Computed values

conversion of the ring substituent C(CH2)2 to C(CH)(CH2) in adsorbed cyclo[C(C(CH2)2)CH(O)CHC(C)CHCH] by O*, with formation of OH*, on Ru(0001)
functional: RPBE//rev-vdW-DF2
remark: not checked against measurements
reaction energy (each species adsorbed separately): 0.97 eV